Computed values

Calculations on a 4-layer stack of InSe in AbbA BccB AbbA BccB stacking (sites lettered from the bottom, anions in capitals) with LDA (remark: not checked against measurements; the LDA lacks long-range dispersion) yield an interlayer E_bind (per interface) of 10.20 meV Å⁻². Calculations on a 4-layer stack of MoS2 in AbA BcB CaC AbA stacking (sites lettered from the bottom, anions in capitals) with r2SCAN+rVV10 (remark: not checked against measurements) yield an interlayer E_bind (per interface) of 22.05 meV Å⁻². With r2SCAN+rVV10, we obtain for a parallel bilayer of HfSe2 sliding from AbC AbC to AbC BcA stacking (sites lettered from the bottom, anions in capitals) (remark: not checked against measurements) an interlayer binding energy (in AbC AbC stacking) of 17.62 meV/Å², a sliding barrier (out of AbC AbC stacking) of 28.23 meV per unit cell, a sliding barrier per area (out of AbC AbC stacking) of 2.320 meV/Å², a sliding barrier (out of AbC BcA stacking) of 4.47 meV per unit cell and a peak interlayer shear stress (out of AbC AbC stacking) of 442 MPa. Calculations on an antiparallel bilayer of SnSe2 on GaSe sliding from AbbA BaC to AbbA CbA stacking (sites lettered from the bottom, anions in capitals, strained to a common lattice) with rev-vdW-DF2 (remark: not checked against measurements; sensitive to the choice of valence shells) yield an interlayer binding energy (in AbbA CbA stacking) of 16.99 meV/Å², a sliding barrier (out of AbbA CbA stacking) of 21.67 meV per unit cell, a sliding barrier per area (out of AbbA CbA stacking) of 1.725 meV/Å², a sliding barrier (out of AbbA BaC stacking) of 12.52 meV per unit cell and a peak interlayer shear stress (out of AbbA CbA stacking) of 365 MPa. With optB86b-vdW, we obtain for 1L-PtSe₂ on polar 1L-Ga₂S₃ (α-In₂Se₃ type) (1×1 on 1×1 cells, the polar layer strained to fit, the polar layer's dipole towards PtSe2, which lies on its fourfold side) (remark: not checked against measurements) an interlayer E_bind of 20.44 meV Å⁻², a vertical separation between the closest atomic planes of neighboring layers of 2.960 Å and an electrostatic potential difference (top vacuum minus bottom vacuum) of 1.174 V. Calculations on MoSe₂ (4 layers, stacked AbA BcB AbA BaB) (sites lettered from the bottom, anions in capitals) with LDA (remark: not checked against measurements; the LDA lacks long-range dispersion) yield an interlayer E_bind (per interface) of 13.13 meV Å⁻². Calculations on monolayer InSe on a polar monolayer of α-In2Se3-type Al2Te3 (1×1 on 1×1 cells, the polar layer strained to fit, the polar layer's dipole away from InSe, which lies on its sixfold side) with rev-vdW-DF2 (remark: not checked against measurements) yield an interlayer E_bind of 17.07 meV Å⁻², a vertical separation between the closest atomic planes of neighboring layers of 3.160 Å and an electrostatic potential difference (top vacuum minus bottom vacuum) of -1.361 V. With LDA, we obtain for an untwisted (0°) bilayer of SnS₂ atop ZrS₂ under in-plane interlayer translation from AbC AbC to AbC BcA (sites lettered from the bottom, anions in capitals, strained to a common lattice) (remark: not checked against measurements; the LDA lacks long-range dispersion) an interlayer binding energy (in AbC AbC stacking) of 12.17 meV/Å². Calculations on a parallel bilayer of HfS2 on H-MoTe2 sliding from AbA BcA to AbA CaB stacking (sites lettered from the bottom, anions in capitals, strained to a common lattice) with optB86b-vdW (remark: not checked against measurements; rough, as the gap is nearly or fully closed; sensitive to the choice of valence shells) yield an interlayer binding energy (in AbA BcA stacking) of 24.34 meV/Å², a sliding barrier (out of AbA BcA stacking) of 33.53 meV per unit cell, a sliding barrier per area (out of AbA BcA stacking) of 3.050 meV/Å², an activation energy for sliding away from AbA CaB stacking of 2.36 meV per unit cell and a peak interlayer shear stress (out of AbA BcA stacking) of 553 MPa. Calculations on a bilayer of MoSSe (Se-Mo-S from the bottom) on WSe2 sliding from AbA BaB to AbA CbC stacking (sites lettered from the bottom, anions in capitals, strained to a common lattice) with LDA (remark: not checked against measurements; the LDA lacks long-range dispersion) yield an E_b per unit area between layers stacked AbA BaB of 13.64 meV Å⁻². Calculations on 4L WSe₂ (AbA/BcB/CbC/BaB) (sites lettered from the bottom, anions in capitals) with LDA (remark: not checked against measurements; the LDA lacks long-range dispersion) yield an interlayer E_bind (per interface) of 12.78 meV Å⁻². Calculations on the AcBbA BcCaB → AcBbA CaAbC sliding pathway of bilayer α-In₂Se₃ with its four-coordinate sides face to face (at -4% biaxial strain, sites lettered from the bottom, anions in capitals) with optB86b-vdW (remark: not checked against measurements; a layer's own planes slip at some shifts, so it may keep its form only by symmetry; sensitive to the choice of valence shells) yield an interlayer E_bind of 19.25 meV Å⁻² and a maximum interlayer shear stress of 267 MPa. With rev-vdW-DF2, we obtain for a bilayer of α-In2Se3-type In2S3 (fourfold side up) on α-In2Se3-type In2S3 (fourfold side down) sliding from AbBcA BaCcB to AbBcA CbAaC stacking (sites lettered from the bottom, anions in capitals) (remark: not checked against measurements; a layer's own planes slip at some shifts, so it may keep its form only by symmetry; sensitive to the choice of valence shells) an interlayer E_bind of 16.74 meV Å⁻² and a maximum interlayer shear stress of 388 MPa. Calculations on a parallel bilayer of PtS2 on H-MoTe2 sliding from AbA BcA to AbA CaB stacking (sites lettered from the bottom, anions in capitals, strained to a common lattice) with optB86b-vdW (remark: not checked against measurements; sensitive to the choice of valence shells) yield an interlayer binding energy (in AbA BcA stacking) of 25.67 meV/Å², a sliding barrier (out of AbA BcA stacking) of 37.42 meV per unit cell, a sliding barrier per area (out of AbA BcA stacking) of 3.465 meV/Å², an activation energy for sliding away from AbA CaB stacking of 15.00 meV per unit cell and a peak interlayer shear stress (out of AbA BcA stacking) of 793 MPa. With r2SCAN+rVV10, we obtain for an antiparallel bilayer of H-MoTe2 sliding from AbA BaB to AbA CbC stacking (sites lettered from the bottom, anions in capitals) (remark: not checked against measurements) an E_b per unit area between layers stacked AbA BaB of 22.18 meV Å⁻², an activation energy for sliding away from AbA BaB stacking of 39.36 meV per unit cell, an interlayer sliding barrier per unit area starting from the AbA BaB configuration of 3.635 meV Å⁻², an energy barrier for sliding out of the AbA CbC configuration of 2.87 meV per unit cell and an ideal interlayer shear strength for sliding from AbA BaB stacking of 672 MPa. Calculations on a 3-layer stack of BN in Ab Ba Ab stacking (sites lettered from the bottom, anions in capitals) with LDA (remark: not checked against measurements; the LDA lacks long-range dispersion) yield an interlayer E_bind (per interface) of 10.05 meV Å⁻².